* W₂O₅ (tungsten(V) oxide) (space group C2/c): MGGAC density of states within about 0.4 eV of the Fermi level 0.359 states/eV per atom
* Sc₂Ge₂O₇ (scandium digermanate) (space group C2/m), under an applied pressure of 9 GPa: PBEsol shear modulus (Hill average) 54.01 GPa, Young's modulus (Hill average) 146.0 GPa, Poisson's ratio (Hill average) 0.352, longitudinal speed of sound in a polycrystal 7.273 km/s, transverse speed of sound in a polycrystal 3.477 km/s
* wurtzite zinc telluride, uniaxial strain ∥ [11-20]: +2%: HSE06 electron effective mass 0.11 electron masses; vs measured: unstrained ZnTe (F-43m): electron mass 0.12 m_e (weighted average over directions)
* Sn2PtS3Se3 (space group P3m1), at 4.5 GPa: CAM-B3LYP theoretical smallest direct gap 4.270 eV
* Cd₃S₂Se (space group C2/c): GAM (remark: doubtful: this method may have relaxed the cell to another structure than the given one) theoretical band gap 0.5 eV
* Co2AgCu3Al2 (space group R3m): r2SCAN density of states within about 0.2 eV of the Fermi level 0.451 states/eV per atom, spin polarisation near the Fermi level -37.54 %, largest spin moment on one atom 1.573 μB
* WAu3 (space group Pmmn), +1.5% uniaxial strain along [010]: OFR2 theoretical band gap 0.0 eV
* intermetallic ScIr₂Ga (space group Fm-3m): r2SCAN volume 15 Å³ per atom
* hafnium tungsten sulfide (HfW₂S₈) (space group P-3m1): r2SCAN+D3(BJ) (remark: without LO-TO splitting) highest zone-center phonon 542 cm⁻¹
* KAg₃HgC₆N₆ (space group P312): WC theoretical band gap 2.6 eV
* uranium iron silicide (UFe₂Si₂) (space group I4/mmm), +0.75% (001) biaxial strain: PBEsol+SOC (remark: doubtful: the run may have ended in a false, metastable or unconverged electronic or spin state) largest spin moment on one atom 0.005 μB
* SiN (silicon mononitride) (space group Pnnm), under an applied pressure of 8 GPa: HSE06 theoretical band gap 2.7 eV
* copper indium gallium sulfide (Cu₂InGaS₄) (space group I-42m): mBJ electron effective mass 0.23 electron masses
* niobium tungsten boride (NbW₂B₆) (space group R-3m): HSE06 density of states within about 0.2 eV of the Fermi level 0.246 states/eV per atom
* PS₂ (space group P-3m1), cell parameters taken from AsS₂: r2SCAN+rVV10 density of states within about 0.2 eV of the Fermi level 0.453 states/eV per atom, mean Fermi velocity 5.440 10⁵ m/s
* tantalum gold carbide (Ta₂Au₂C) (space group R-3m): r2SCAN+SOC volume 15 Å³ per atom